crystal & space group & functional & birefringence & refractive index & lab value \\
\hline
Nb2O8ZnZr & P2 & HSE06, of the electrons alone, at long wavelengths & 0.134 & 2.168 & - \\
AgIn5Te8 & P-42m & r2SCAN, of the electrons alone, at long wavelengths & 0.008 & 3.060 & - \\
potassium metaplumbate (K2PbO3) & Cmc21 & r2SCANh, of the electrons alone, at long wavelengths & 0.246 & 1.805 & - \\
Li3O6SbZn2 & C2/m & HSE06, of the electrons alone, at long wavelengths & 0.140 & 1.854 & - \\
O6ScV2 & Cm & HSE06, on the structure from r2SCAN+U, of the electrons alone, at long wavelengths & 0.112 & 2.025 & - \\
PbAl2O4 & Ama2 & r2SCAN0, of the electrons alone, at long wavelengths & 0.037 & 1.797 & PbAl2O4 (phase not stated): refractive index = 1.91 (at 589 nm, middle principal value) \\
LuMoO4 & C2/c & HSE06, on the structure from r2SCAN+U+rVV10, of the electrons alone, at long wavelengths & 0.176 & 2.193 & - \\
CdMg4Te5 & I-4 & HSEsol, of the electrons alone, at long wavelengths & 0.000 & 2.321 & - \\
CsF6LaPb & P3 & PBE0, of the electrons alone, at long wavelengths & 0.017 & 1.634 & - \\
AlCuO4Si & R3c & r2SCAN, of the electrons alone, at long wavelengths & 0.041 & 1.545 & - \\
bismuth orthoborate (BiBO3) & P21/c & r2SCANh, of the electrons alone, at long wavelengths & 0.091 & 2.000 & - \\
HfO4Zn2 & P4122 & B3LYP, of the electrons alone, at long wavelengths & 0.003 & 1.969 & - \\
scandium orthoaluminate (ScAlO3) & R3c & r2SCAN, of the electrons alone, at long wavelengths & 0.059 & 1.977 & - \\
Sr2Sb2O7 & Imma & HSE06, of the electrons alone, at long wavelengths & 0.014 & 1.874 & - \\
BCa3N3 & P4/mmm & r2SCAN, of the electrons alone, at long wavelengths & 0.364 & 2.211 & - \\
Ga5La3O14Sn & P321 & r2SCANh, of the electrons alone, at long wavelengths & 0.015 & 1.906 & - \\
Tb2TiO5 & Pnma & r2SCANh, of the electrons alone, at long wavelengths & 0.028 & 1.995 & - \\
AgCa2F8La & I4/mmm & r2SCAN, of the electrons alone, at long wavelengths & 0.003 & 1.558 & - \\
CaCu3O12Sn4 & Im-3 & HSE06, on the structure from r2SCAN+U, of the electrons alone, at long wavelengths & 0.000 & 2.059 & - \\
BiCaLaO6Sr & P21 & r2SCANh, of the electrons alone, at long wavelengths & 0.034 & 1.983 & - \\
anatase-type zirconium oxide & - & HSE06, of the electrons alone, at long wavelengths & 0.027 & 1.963 & ZrO2 (phase not stated): size of the birefringence = 0.07, refractive index = 2.05 \\
popovite (As2Cu5O10) & - & HSE06, on the structure from r2SCAN+U, of the electrons alone, at long wavelengths & 0.174 & 1.976 & - \\
brookite (titania) & - & r2SCANh, of the electrons alone, at long wavelengths & 0.101 & 2.424 & size of the birefringence = 0.117 (brookite, single crystal, at 589 nm, natural mineral, gamma minus alpha), refractive index = 2.58 (brookite) \\
Ba3O6Y2 & I4/mmm & r2SCAN0, of the electrons alone, at long wavelengths & 0.051 & 1.872 & - \\